cubic LaPb₃(110) deposited on B3 BeTe(110)
functional: r²SCAN+rVV10
minimum interfacial distance: 2.65 Å
interface dipole barrier: -0.87 eV

corundum-structured Al₂O₃(01−12) covered by Ni(111)
functional: r²SCAN+rVV10
interface distance d_int: 1.99 Å

Si(111) contacted by Fe₃Si
functional: r²SCAN with HSE06 band edges
remark: this method failed its lab check
n-type Schottky barrier height: 0.42 eV
p-type Schottky barrier height: 0.70 eV

VPd3 on ZnO(000-1)
functional: r²SCAN with HSE06 band edges
remark: this method failed its lab check
n-type Schottky barrier height: 0.36 eV
p-type Schottky barrier height: 2.14 eV

monoclinic AlGa₃N₄(010) [wurtzite (11-20)] on a tetragonal BaTiO₃(110) substrate
functional: r²SCAN+rVV10 with HSE06 band edges
band offset VBM(AlGa₃N₄) − VBM(BaTiO₃): 1.83 eV
band offset CBM(AlGa₃N₄) − CBM(BaTiO₃): 2.27 eV

W-terminated WC(0001) covered by Ta(110)
functional: r²SCAN+rVV10
interface distance d_int: 2.38 Å

YVO₄(110) covered by Rh(111)
functional: r²SCAN+rVV10
remark: this method failed a lab check: a work of adhesion's change between two substrates
reversible work per unit area to separate the interface into two free surfaces: 1.04 J/m^2
Wad (capped at 2γ_metal): 1.04 J/m^2
angle of contact: 128 degrees

L12-ordered CuAu₃(100) deposited on cubic TbNiSb(100)
functional: r²SCAN+rVV10
remark: this method failed a lab check: work of separation
work per unit area to separate the interface into two free surfaces: 2.49 J/m^2

body-centered cubic Ag₃PO₄(110) on a cubic BaZrO₃(110) substrate
functional: r²SCAN+rVV10 with HSE06 band edges
band offset VBM(Ag₃PO₄) − VBM(BaZrO₃): 0.20 eV
band offset CBM(Ag₃PO₄) − CBM(BaZrO₃): -2.71 eV

crystalline TaN on amorphous HfO2 with 4.5 O/nm² between them
functional: r2SCAN
remark: a learned potential made the glass; this method failed its lab check
eWF: 5.518 eV

AlAs(001) contacted by Er
functional: r²SCAN with HSE06 band edges
remark: this method failed a lab check: a barrier's change between two contacts on one III–V crystal; this method failed a lab check: a barrier's change between two nitrides or other such compounds on Si or Ge; 4f levels left out
n-type Schottky barrier height: 0.25 eV
p-type Schottky barrier height: 1.74 eV

chalcopyrite MgGeAs₂(100) on a cubic Ge(100) substrate, coincidence cell 2
functional: r²SCAN+rVV10 with dielectric-dependent hybrid r²SCAN band edges
remark: this method missed its lab check
band offset VBM(MgGeAs₂) − VBM(Ge): -0.50 eV
band offset CBM(MgGeAs₂) − CBM(Ge): 0.57 eV

ZnO(0001) contacted by VIr₃
functional: r²SCAN with HSE06 band edges
remark: this method failed its lab check
n-type Schottky barrier height: -0.75 eV
p-type Schottky barrier height: 3.25 eV

stack of two FeC₂N₂S₂ monolayers
functional: r²SCAN+rVV10
energy per unit area required to separate the layers: 0.22 J/m^2
interlayer shear stiffness: 11.8 GPa/nm
interlayer distance between facing atomic planes: 2.691 Å

cubic CeO₂(111) on a hexagonal WSe₂(0001) substrate
functional: r²SCAN+rVV10 with HSE06 band edges
band offset VBM(CeO₂) − VBM(WSe₂): -2.09 eV
band offset CBM(CeO₂) − CBM(WSe₂): -0.03 eV

BePd gate on ZrO₂
functional: r2SCAN
remark: a learned potential made the glass; this method failed a lab check: effective work function on HfO₂
eWF: 3.968 eV

cubic BeSe(110) on a 6H SiC(10-10) substrate
functional: r²SCAN+rVV10 with HSE06 band edges
band offset VBM(BeSe) − VBM(SiC): -0.32 eV
band offset CBM(BeSe) − CBM(SiC): 0.10 eV

InAlP₂(001) contacted by Ca
functional: r2SCAN
interfacial energy σ: -2.59 J/m^2

tetragonal CuAl₂(211) deposited on orthorhombic CdP₂(100)
functional: r²SCAN+rVV10
remark: this method failed a lab check: work of separation
work per unit area to separate the interface into two free surfaces: 1.14 J/m^2

interface between ZrO₁.₄₅N₀.₃₆ and GaN
functional: dielectric-dependent PBE0
remark: a learned potential made the glass
calculated insulator bandgap Eg: 4.139 eV

Si(111) contacted by FeAl
functional: r²SCAN with HSE06 band edges
remark: this method failed its lab check
n-type Schottky barrier height: 0.27 eV
p-type Schottky barrier height: 0.85 eV

O-terminated diamond(001) contacted by Ta
functional: r²SCAN with HSE06 band edges
remark: this method failed its lab check
n-type Schottky barrier height: 3.43 eV
p-type Schottky barrier height: 1.87 eV

H-terminated diamond(111) contacted by TiC
functional: r2SCAN
interfacial energy σ: 0.67 J/m^2

LaScO₃(001) covered by Au(001)
functional: r²SCAN+rVV10
remark: this method failed a lab check: a work of adhesion's change between two substrates
reversible work per unit area to separate the interface into two free surfaces: 0.96 J/m^2
Wad (capped at 2γ_metal): 0.96 J/m^2
angle of contact: 108 degrees

O-terminated diamond(001) contacted by PtPb₄
functional: r2SCAN
interfacial energy σ: -1.77 J/m^2

face-centered cubic Pt(100) deposited on sillenite-type Bi₁₂SiO₂₀(110)
functional: r²SCAN+rVV10
remark: this method failed a lab check: work of separation
work per unit area to separate the interface into two free surfaces: 1.48 J/m^2

c-BN(001) contacted by Hf₂Ni
functional: r2SCAN
interfacial energy σ: 2.66 J/m^2

GaAs/In₀.₁₈₇₅Ga₀.₈₁₂₅As₀.₇₅P₀.₂₅ on GaAs(001)
functional: HSE06 + SOC
band offset CBM(In₀.₁₈₇₅Ga₀.₈₁₂₅As₀.₇₅P₀.₂₅) − CBM(GaAs): -0.053 eV
band offset VBM(GaAs) − VBM(In₀.₁₈₇₅Ga₀.₈₁₂₅As₀.₇₅P₀.₂₅): 0.063 eV
calculated bandgap of GaAs: 1.304 eV
calculated bandgap of In₀.₁₈₇₅Ga₀.₈₁₂₅As₀.₇₅P₀.₂₅: 1.314 eV

Ta₃N₅(011) covered by Ta(110)
functional: r²SCAN+rVV10
interface distance d_int: 1.10 Å

tetragonal LaOF(100) deposited on cubic NiAl(110)
functional: r²SCAN+rVV10
remark: this method missed its lab check
bulk static dielectric constant of the film material along the film normal: 14.9
ion-clamped dielectric constant of the film's bulk crystal perpendicular to the film plane: 3.55

tetragonal NbPd₃(112) deposited on rhombohedral ZnPtF₆(01-12)
functional: r²SCAN+rVV10
remark: this method failed a lab check: work of separation
work per unit area to separate the interface into two free surfaces: 1.35 J/m^2

interface between Si₀.₆Ga₀.₄O₁.₈ and Si
functional: r2SCAN
remark: a learned potential made the glass; this method failed its lab check
insulator density: 2.981 g/cm3
electronic dielectric constant of the gate insulator: 2.413